First-principles data

Si–H oxidation reaction between Si(OH)₃-H and CH3C(O)OOH in water, stepwise oxidation mechanism, 3 additional explicit waters, etchant concentration 1 mol/L
functional: ωB97M-V/SMD//B3LYP-D4
remark: this method missed its lab check
reactant complex (RC) electronic energy relative to infinitely separated reactants: -51.5 kJ/mol
E_elec rel. to isolated reactants (TS1, Si-O formation/H transfer): 10.6 kJ/mol
electronic energy of intermediate 1 (adduct) referenced to the infinitely separated reactants: -3.0 kJ/mol
relative electronic energy of TS2 (2 H transfers, separated reactants as zero): 3.1 kJ/mol
relative electronic energy of the second intermediate (adduct, separated reactants set to zero): -16.5 kJ/mol
ΔEel(separated reactants → product complex): -504.0 kJ/mol

Si–H oxidation reaction between Si(OH)F₂-H and CH3C(O)OOH in water, stepwise oxidation mechanism, 3 additional explicit waters, etchant concentration 1 mol/L
functional: ωB97M-V/SMD//B3LYP-D4
remark: this method missed its lab check
reactant complex (RC) electronic energy relative to infinitely separated reactants: -32.4 kJ/mol
E_elec rel. to isolated reactants (TS1, Si-O formation/H transfer): -11.2 kJ/mol
electronic energy of intermediate 1 (adduct) referenced to the infinitely separated reactants: -29.7 kJ/mol
electronic energy of the second saddle point (H transfer) relative to the separated-reactant asymptote: -14.8 kJ/mol
relative electronic energy of the second intermediate (adduct, separated reactants set to zero): -18.8 kJ/mol
relative electronic energy of TS3 (Si–O bond forming, separated reactants = 0): -9.9 kJ/mol

aqueous oxidation of the Si-H bond of Si-H on the dimer of a nine-atom cage cut from Si(100) and capped with H (a cluster model of silicon) by peracetic acid, single-step oxidation in 1 M etchant, 3 extra water molecules treated explicitly
functional: ωB97M-V/SMD//B3LYP-D4
remark: this method missed its lab check
reactant complex (RC) electronic energy relative to infinitely separated reactants: -31.6 kJ/mol
ΔEel(separated reactants → product complex): -453.3 kJ/mol

HF₂⁻-mediated Al–N bond scission in the AlN model cluster Al(OH)₂(H₂O)-NHAl(OH)₂(H₂O) in water, 3 additional explicit H₂O, etchant at 1 mol L⁻¹, path starting with binding of the new group at the metal center
functional: ωB97M-V/SMD//B3LYP-D4
remark: this method missed its lab check; includes the metal's uptake of water; the metal may hold too few waters; forms with a further bridge, which can be much lower, were left out
reactant complex (RC) electronic energy relative to infinitely separated reactants: -82.8 kJ/mol
Eel(TS1, Al-F formation) − Eel(separated reactants): -67.0 kJ/mol
ΔE_elec(separated reactants → IM1, bond unbroken, new metal-bound group other than H2O): -112.8 kJ/mol
TS2 electronic energy referenced to the free reactants (Al-F bond-forming step): -83.5 kJ/mol
ΔE_elec (separated reactants → Int2, bond intact, new metal-bound group other than H2O): -159.6 kJ/mol
ΔE(TS3, Al–N cleavage) relative to isolated reactants: -103.7 kJ/mol

HF-assisted aqueous-phase reaction GeH₂(GeH₃)-GeH₃ + H2O (Ge–Ge cleavage, Ge cluster model), 3 additional explicit water molecules, 1 M etchant, direct pathway without adduct formation
functional: ωB97M-V/SMD//B3LYP-D4
remark: this method missed its lab check
reactant complex (RC) electronic energy relative to infinitely separated reactants: -29.2 kJ/mol
electronic energy of the transition state relative to the separated reactants (Ge-O forms, Ge-Ge breaks and H transfer): 119.2 kJ/mol
ΔEel(separated reactants → product complex): -3.8 kJ/mol

Si–N bond cleavage by F⁻ in the silicon nitride cluster model Si(OH)F₂-NHSiH₃ in aqueous solution, 3 additional explicit water molecules, 1 M etchant, associative mechanism
functional: ωB97M-V/SMD//B3LYP-D4
remark: this method missed its lab check
reactant complex (RC) electronic energy relative to infinitely separated reactants: -57.7 kJ/mol
relative electronic energy of TS1 (Si–O formation and 2 H transfers, separated reactants taken as zero): -33.9 kJ/mol
electronic energy of intermediate 1 (adduct) referenced to the infinitely separated reactants: -62.7 kJ/mol
relative electronic energy of TS2 (2 H transfers, separated reactants as zero): -34.1 kJ/mol
relative electronic energy of the second intermediate (adduct, separated reactants set to zero): -80.8 kJ/mol
relative electronic energy of TS3 (Si–F bond forming, separated reactants = 0): -42.4 kJ/mol

HF₂⁻-mediated Si–O bond scission in the SiO₂ model cluster Si(OH)₃-OSi(OH)₃ in water, 3 additional explicit water molecules, 1 M etchant, associative mechanism
functional: ωB97M-V/SMD//B3LYP-D4
remark: this method missed its lab check
reactant complex (RC) electronic energy relative to infinitely separated reactants: -82.9 kJ/mol
E_elec rel. to isolated reactants (TS1, Si-F formation/H transfer): -40.7 kJ/mol
electronic energy of intermediate 1 (adduct) referenced to the infinitely separated reactants: -66.3 kJ/mol
electronic energy of the second saddle point (H transfer) relative to the separated-reactant asymptote: -60.7 kJ/mol
relative electronic energy of the second intermediate (adduct, separated reactants set to zero): -60.2 kJ/mol
ΔE(TS3, Si–O cleavage) relative to isolated reactants: -49.3 kJ/mol

Si-Cl cleavage by H2O(l) in SiCl₃-Cl, +3 explicit H2O, pure H2O, associative
functional: ωB97M-V/SMD//B3LYP-D4
remark: this method missed its lab check
reactant complex (RC) electronic energy relative to infinitely separated reactants: -13.8 kJ/mol
Eel(TS1, Si-O formation) − Eel(separated reactants): 0.4 kJ/mol
electronic energy of intermediate 1 (adduct) referenced to the infinitely separated reactants: -30.5 kJ/mol
electronic energy of the second saddle point (H transfer) relative to the separated-reactant asymptote: -22.2 kJ/mol
relative electronic energy of the second intermediate (adduct, separated reactants set to zero): -45.3 kJ/mol
ΔE(TS3, Si–Cl cleavage) relative to isolated reactants: -45.1 kJ/mol

F⁻ attack on a GeH(GeH₃)₂-SiH₃ cluster representing SiGe with Ge–Si bond rupture in aqueous medium, 3 additional explicit water molecules, 1 M etchant, direct pathway without adduct formation
functional: ωB97M-V/SMD//B3LYP-D4
remark: this method missed its lab check
reactant complex (RC) electronic energy relative to infinitely separated reactants: -25.1 kJ/mol
electronic energy of the first intermediate relative to the separated reactants (with the bond broken and a new group on the center): 107.1 kJ/mol
ΔEel(separated reactants → IM2, bond broken and new group on the central atom): 105.1 kJ/mol
ΔEel of the H-transfer transition state TS3 vs. separated reactants: 127.8 kJ/mol
ΔEel(separated reactants → product complex): 8.4 kJ/mol

aqueous cleavage of the Al-N bond of Al(OH)2(H2O)-NHAl(OH)2(H2O) (a cluster model of AlN) by NH2OH (by its O), 3 additional explicit H₂O, etchant at 1 mol L⁻¹, path starting with binding of the new group at the metal center
functional: ωB97M-V/SMD//B3LYP-D4
remark: this method missed its lab check; includes the metal's uptake of water; the metal may hold too few waters; forms with a further bridge, which can be much lower, were left out
reactant complex (RC) electronic energy relative to infinitely separated reactants: -93.1 kJ/mol
E_elec rel. to isolated reactants (TS1, Al-O formation/H transfer): -45.5 kJ/mol
electronic energy of the uncleaved intermediate with a new non-water group attached to the metal, relative to the sum of the isolated reactant energies: -97.8 kJ/mol
ΔE_elec of the Al–N bond-breaking transition state TS2 vs. separated reactants: -37.5 kJ/mol
ΔEel(separated reactants → product complex): -131.3 kJ/mol

Si–Si bond oxidation by H₂O₂ in the presence of HCl in water (Si(OH)₃-SiH₃ cluster model of Si), extra explicit H2O: 3, etchant: 1 M and preassociated, oxidation: multistep
functional: ωB97M-V/SMD//B3LYP-D4
remark: this method missed its lab check
reactant complex (RC) electronic energy relative to infinitely separated reactants: -46.6 kJ/mol
Eel(TS1, Si-O formation) − Eel(separated reactants): 6.3 kJ/mol
electronic energy of intermediate 1 (adduct) referenced to the infinitely separated reactants: 2.4 kJ/mol
electronic energy of the second saddle point (H transfer) relative to the separated-reactant asymptote: 3.2 kJ/mol
relative electronic energy of the second intermediate (adduct, separated reactants set to zero): -5.6 kJ/mol
electronic energy of the third transition state relative to the separated reactants (Si-O forms, Si-Si breaks, O-O breaks and H transfer): 34.5 kJ/mol

breaking of the Si-Ge bond in a cluster model of SiGe, SiH(GeH₃)F-GeH₃, on reaction with HF in the aqueous phase, 3 additional explicit water molecules, 1 M etchant, associative mechanism
functional: ωB97M-V/SMD//B3LYP-D4
remark: this method missed its lab check
reactant complex (RC) electronic energy relative to infinitely separated reactants: -27.9 kJ/mol
E_elec rel. to isolated reactants (TS1, Si-F formation/H transfer): -19.4 kJ/mol
electronic energy of intermediate 1 (adduct) referenced to the infinitely separated reactants: -29.3 kJ/mol
ΔE_elec of the Si–Ge bond-breaking transition state TS2 vs. separated reactants: 20.2 kJ/mol
ΔEel(separated reactants → IM2, bond broken and new group on the central atom): 13.9 kJ/mol
ΔEel of the H-transfer transition state TS3 vs. separated reactants: 27.7 kJ/mol

the aqueous cleavage of the Si-O bond of Si(CH3)3-OSiH3 (a cluster model of a low-k organosilicate) by HF with acetic acid, 3 further explicit waters, etchant at 1 mol/L, its parts already together, direct path with no adduct
functional: ωB97M-V/SMD//B3LYP-D4
remark: this method missed its lab check
reactant complex (RC) electronic energy relative to infinitely separated reactants: -30.6 kJ/mol
electronic energy of the transition state relative to the separated reactants (Si-F forms, Si-O breaks and 2 H transfers): 33.6 kJ/mol
ΔEel(separated reactants → product complex): -42.2 kJ/mol

the aqueous cleavage of the Hf-N bond of Hf(OH)3-NHHf(OH)3 (a cluster model of the oxidised surface of a nitride of Hf) by water, 3 further explicit waters, in pure water, hydrolysis
functional: ωB97M-V/SMD//B3LYP-D4
remark: this method missed its lab check; includes the metal's uptake of water; the metal may hold too few waters; forms with a further bridge, which can be much lower, were left out
reactant complex (RC) electronic energy relative to infinitely separated reactants: -228.5 kJ/mol
transition-state electronic energy for Hf–N bond cleavage relative to separated reactants: -165.4 kJ/mol
ΔEel(separated reactants → product complex): -266.5 kJ/mol

Si-O bond breaking by acid hydrolysis (H₃O⁺, aqueous) in the Si(OSiH₃)(OH)₂-OSiH₃ cluster model of SiO₂, 3 additional explicit water molecules, 1 M etchant, associative mechanism
functional: ωB97M-V/SMD//B3LYP-D4
remark: this method missed its lab check; probably too high, as the hydronium must stay beside the bond
reactant complex (RC) electronic energy relative to infinitely separated reactants: -37.8 kJ/mol
Eel(TS1, Si-O formation) − Eel(separated reactants): 8.0 kJ/mol
electronic energy of intermediate 1 (adduct) referenced to the infinitely separated reactants: 2.9 kJ/mol
electronic energy of the second saddle point (H transfer) relative to the separated-reactant asymptote: 14.4 kJ/mol
relative electronic energy of the second intermediate (adduct, separated reactants set to zero): 8.8 kJ/mol
electronic energy of the third transition state (Si–O bond breaking with hydrogen transfer) with respect to the isolated reactants: 19.2 kJ/mol

Si–H bond-breaking reaction of SiF₃-H with HF in water, 3 additional explicit water molecules, 1 M etchant, associative mechanism
functional: ωB97M-V/SMD//B3LYP-D4
remark: this method missed its lab check
reactant complex (RC) electronic energy relative to infinitely separated reactants: -16.6 kJ/mol
relative electronic energy of TS1 (Si–F formation and 2 H transfers, separated reactants taken as zero): -17.8 kJ/mol
electronic energy of intermediate 1 (adduct) referenced to the infinitely separated reactants: -58.6 kJ/mol
TS2 electronic energy referenced to the free reactants (Si-O bond-forming step): -28.8 kJ/mol
relative electronic energy of the second intermediate (adduct, separated reactants set to zero): -42.2 kJ/mol
electronic energy of the third transition state relative to the separated reactants (Si-H breaks and H transfer): -12.6 kJ/mol

acid attack by H₃O⁺ on the H-rich nitride or polysilazane model cluster SiH(NH₂)₂-NHSiH₃ in water with hydrolysis of the Si–N bond, 3 additional explicit water molecules, 1 M etchant, associative mechanism
functional: ωB97M-V/SMD//B3LYP-D4
remark: this method missed its lab check
reactant complex (RC) electronic energy relative to infinitely separated reactants: -83.1 kJ/mol
Eel(TS1, Si-O formation) − Eel(separated reactants): -79.5 kJ/mol
electronic energy of intermediate 1 (adduct) referenced to the infinitely separated reactants: -102.4 kJ/mol
electronic energy of the second saddle point (H transfer) relative to the separated-reactant asymptote: -89.8 kJ/mol
relative electronic energy of the second intermediate (adduct, separated reactants set to zero): -86.1 kJ/mol
relative electronic energy of TS3 (transfer of 2 H, separated reactants = 0): -83.9 kJ/mol

the aqueous cleavage of the Si-Ge bond of SiH3-GeH3 (a cluster model of SiGe) by OH⁻, 3 further explicit waters, etchant at 1 mol/L, associative path
functional: ωB97M-V/SMD//B3LYP-D4
remark: this method missed its lab check
reactant complex (RC) electronic energy relative to infinitely separated reactants: -18.5 kJ/mol
Eel(TS1, Si-O formation) − Eel(separated reactants): -12.8 kJ/mol
electronic energy of intermediate 1 (adduct) referenced to the infinitely separated reactants: -37.8 kJ/mol
ΔEel(separated reactants → IM2, bond broken and new group on the central atom): -57.8 kJ/mol
ΔEel of the H-transfer transition state TS3 vs. separated reactants: -29.0 kJ/mol
ΔEel(separated reactants → product complex): -112.0 kJ/mol

Zn–O cleavage by HF(aq) in Zn(OH)(H₂O)₂–OSn(OH)₃ (In, Ga, Zn or Sn oxide model cluster, e.g. for IGZO or ITO), 3 additional explicit H₂O, etchant at 1 mol L⁻¹, path starting with binding of the new group at the metal center
functional: ωB97M-V/SMD//B3LYP-D4
remark: this method missed its lab check; includes the metal's uptake of water; the metal may hold too few waters; forms with a further bridge, which can be much lower, were left out
reactant complex (RC) electronic energy relative to infinitely separated reactants: -162.2 kJ/mol
Eel(TS1, Zn-F formation) − Eel(separated reactants): -152.4 kJ/mol
electronic energy of the uncleaved intermediate with a new non-water group attached to the metal, relative to the sum of the isolated reactant energies: -177.5 kJ/mol
ΔE_elec of the Zn–O bond-breaking transition state TS2 vs. separated reactants: -142.8 kJ/mol
ΔEel(separated reactants → product complex): -158.5 kJ/mol

silicon nitride wet-etch step in which water, aided by HF, cleaves the Si-N bond of the model cluster Si(NH₂)₃-N(SiH₃)₂ in aqueous solution, 3 additional explicit water molecules, 1 M etchant, associative mechanism
functional: ωB97M-V/SMD//B3LYP-D4
remark: this method missed its lab check
reactant complex (RC) electronic energy relative to infinitely separated reactants: -59.8 kJ/mol
Eel(TS1, Si-O formation) − Eel(separated reactants): -38.0 kJ/mol
electronic energy of intermediate 1 (adduct) referenced to the infinitely separated reactants: -71.8 kJ/mol
relative electronic energy of TS2 (2 H transfers, separated reactants as zero): -50.5 kJ/mol
relative electronic energy of the second intermediate (adduct, separated reactants set to zero): -73.3 kJ/mol
relative electronic energy of TS3 (transfer of 2 H, separated reactants = 0): -51.4 kJ/mol

aqueous scission of the silicon–oxygen bond in SiF₃-OSi(OH)₃ (a molecular model for SiO₂) by HF in the presence of H₃O⁺, 3 extra explicit H2O, [preassociated etchant] = 1 M, associative mechanism
functional: ωB97M-V/SMD//B3LYP-D4
remark: this method missed its lab check
reactant complex (RC) electronic energy relative to infinitely separated reactants: -48.8 kJ/mol
Eel(TS1, Si-F formation) − Eel(separated reactants): -37.8 kJ/mol
electronic energy of intermediate 1 (adduct) referenced to the infinitely separated reactants: -70.3 kJ/mol
TS2 electronic energy referenced to the free reactants (Si-O bond-forming step): -42.4 kJ/mol
relative electronic energy of the second intermediate (adduct, separated reactants set to zero): -65.4 kJ/mol
ΔEel of the H-transfer transition state TS3 vs. separated reactants: -53.3 kJ/mol

the aqueous cleavage of the Sn-O bond of Sn(OH)2F-OSn(OH)3 (a cluster model of SnO2) by HF, 3 further explicit waters, etchant at 1 mol/L, a path on which the metal first binds the new group
functional: ωB97M-V/SMD//B3LYP-D4
remark: this method missed its lab check; includes the metal's uptake of water; the metal may hold too few waters; forms with a further bridge, which can be much lower, were left out
reactant complex (RC) electronic energy relative to infinitely separated reactants: -163.2 kJ/mol
relative electronic energy of TS1 (Sn–F formation and 2 H transfers, separated reactants taken as zero): -142.1 kJ/mol
electronic energy of the uncleaved intermediate with a new non-water group attached to the metal, relative to the sum of the isolated reactant energies: -198.9 kJ/mol
ΔEel(separated reactants → product complex): -182.9 kJ/mol

cleavage of the Sn–O bond by the oxygen atom of NH₂OH in a Sn(OH)₃-OSn(OH)₃ cluster representing SnO₂ in water, 3 additional explicit H₂O, etchant at 1 mol L⁻¹, path starting with binding of the new group at the metal center
functional: ωB97M-V/SMD//B3LYP-D4
remark: this method missed its lab check; includes the metal's uptake of water; the metal may hold too few waters; forms with a further bridge, which can be much lower, were left out
reactant complex (RC) electronic energy relative to infinitely separated reactants: -163.8 kJ/mol
Eel(TS1, Sn-O formation) − Eel(separated reactants): -136.2 kJ/mol
ΔE_elec(separated reactants → IM1, bond unbroken, new metal-bound group other than H2O): -145.2 kJ/mol
relative electronic energy of TS2 (2 H transfers, separated reactants as zero): -136.4 kJ/mol
ΔE_elec (separated reactants → Int2, bond intact, new metal-bound group other than H2O): -179.8 kJ/mol
relative electronic energy of TS3 (transfer of 2 H, separated reactants = 0): -119.7 kJ/mol

Si–Si bond breaking by H₃PO₄ attack on SiH(SiH₃)₂-SiH₃ in water (cluster model for Si), 3 additional explicit water molecules, 1 M etchant, direct pathway without adduct formation
functional: ωB97M-V/SMD//B3LYP-D4
remark: this method missed its lab check
reactant complex (RC) electronic energy relative to infinitely separated reactants: -28.8 kJ/mol
electronic energy of the transition state relative to the separated reactants (Si-O forms, Si-Si breaks and 2 H transfers): 88.4 kJ/mol
ΔEel(separated reactants → product complex): -84.2 kJ/mol

bond-cleaving attack of water, assisted by H₃PO₄, on the Si–N bond of the SiON cluster model Si(OSiH₃)₃-NHSiH₃ in the aqueous phase, 3 additional explicit water molecules, 1 M etchant, associative mechanism
functional: ωB97M-V/SMD//B3LYP-D4
remark: this method missed its lab check
reactant complex (RC) electronic energy relative to infinitely separated reactants: -36.9 kJ/mol
Eel(TS1, Si-O formation) − Eel(separated reactants): -16.9 kJ/mol
electronic energy of intermediate 1 (adduct) referenced to the infinitely separated reactants: -32.7 kJ/mol
electronic energy of the second saddle point (H transfer) relative to the separated-reactant asymptote: -20.7 kJ/mol
relative electronic energy of the second intermediate (adduct, separated reactants set to zero): -56.9 kJ/mol
ΔE(TS3, Si–N cleavage) relative to isolated reactants: -44.0 kJ/mol

F⁻ attack on a Ge(OH)₂F-SiH₃ cluster representing SiGe with Ge–Si bond rupture in aqueous medium, 3 additional explicit water molecules, 1 M etchant, associative mechanism
functional: ωB97M-V/SMD//B3LYP-D4
remark: this method missed its lab check
reactant complex (RC) electronic energy relative to infinitely separated reactants: -55.0 kJ/mol
Eel(TS1, Ge-F formation) − Eel(separated reactants): -60.1 kJ/mol
electronic energy of intermediate 1 (adduct) referenced to the infinitely separated reactants: -74.0 kJ/mol
ΔE_elec of the Ge–Si bond-breaking transition state TS2 vs. separated reactants: 87.9 kJ/mol
ΔEel(separated reactants → IM2, bond broken and new group on the central atom): 86.4 kJ/mol
ΔEel of the H-transfer transition state TS3 vs. separated reactants: 94.6 kJ/mol

reaction in water of the NH₂O⁻ anion with the silicon nitride model compound Si(NH₂)₃-NH₂ to break the Si–N bond, 3 additional explicit water molecules, 1 M etchant, associative mechanism
functional: ωB97M-V/SMD//B3LYP-D4
remark: this method missed its lab check
reactant complex (RC) electronic energy relative to infinitely separated reactants: -37.3 kJ/mol
Eel(TS1, Si-O formation) − Eel(separated reactants): -10.2 kJ/mol
electronic energy of intermediate 1 (adduct) referenced to the infinitely separated reactants: -35.0 kJ/mol
electronic energy of the second saddle point (H transfer) relative to the separated-reactant asymptote: -28.1 kJ/mol
relative electronic energy of the second intermediate (adduct, separated reactants set to zero): -49.3 kJ/mol
ΔE(TS3, Si–N cleavage) relative to isolated reactants: -26.1 kJ/mol

the aqueous cleavage of the Si-O bond of SiF2-O in the ring SiF2O(SiH2O)3 (a cluster model of SiO2) by OH⁻, 3 further explicit waters, etchant at 1 mol/L, associative path
functional: ωB97M-V/SMD//B3LYP-D4
remark: this method missed its lab check
reactant complex (RC) electronic energy relative to infinitely separated reactants: -38.3 kJ/mol
E_elec rel. to isolated reactants (TS1, Si-O formation/H transfer): -38.8 kJ/mol
electronic energy change on forming the intermediate adduct from the isolated reactants: -151.7 kJ/mol
ΔE_elec of the Si–O bond-breaking transition state TS2 vs. separated reactants: -78.5 kJ/mol
ΔEel(separated reactants → product complex): -140.4 kJ/mol

the aqueous cleavage of the Si-Si bond of SiH(GeH3)2-SiH3 (a cluster model of SiGe) by HF, 3 further explicit waters, etchant at 1 mol/L, direct path with no adduct
functional: ωB97M-V/SMD//B3LYP-D4
remark: this method missed its lab check
reactant complex (RC) electronic energy relative to infinitely separated reactants: -23.1 kJ/mol
electronic energy of the transition state relative to the separated reactants (Si-F forms, Si-Si breaks and 3 H transfers): 78.9 kJ/mol
ΔEel(separated reactants → product complex): -82.7 kJ/mol

the aqueous cleavage of the Ge-H bond of GeH3-H by HF, 3 further explicit waters, etchant at 1 mol/L, direct path with no adduct
functional: ωB97M-V/SMD//B3LYP-D4
remark: this method missed its lab check
reactant complex (RC) electronic energy relative to infinitely separated reactants: -13.1 kJ/mol
electronic energy of the transition state relative to the separated reactants (Ge-F forms, Ge-H breaks and 4 H transfers): 103.3 kJ/mol
ΔEel(separated reactants → product complex): -8.0 kJ/mol

NH₃-mediated Zr–O bond hydrolysis in Zr(OH)₃–OZr(OH)₃ (ZrO₂ cluster model) in water, hydrolysis reaction, 3 additional explicit waters, etchant concentration 1 mol/L
functional: ωB97M-V/SMD//B3LYP-D4
remark: this method missed its lab check; includes the metal's uptake of water; the metal may hold too few waters; forms with a further bridge, which can be much lower, were left out
reactant complex (RC) electronic energy relative to infinitely separated reactants: -153.2 kJ/mol
transition-state electronic energy for Zr–O bond cleavage relative to separated reactants: -112.5 kJ/mol
ΔEel(separated reactants → product complex): -110.1 kJ/mol

cleavage of the Si–O bond in Si(CH₃)₃-OH, a molecular model of low-k organosilicate glass, by aqueous HF + H₃O⁺, 3 extra explicit H2O, [preassociated etchant] = 1 M, direct route, no adduct
functional: ωB97M-V/SMD//B3LYP-D4
remark: this method missed its lab check
reactant complex (RC) electronic energy relative to infinitely separated reactants: -44.3 kJ/mol
electronic energy of the transition state relative to the separated reactants (Si-F forms, Si-O breaks and 3 H transfers): -6.0 kJ/mol
ΔEel(separated reactants → product complex): -70.8 kJ/mol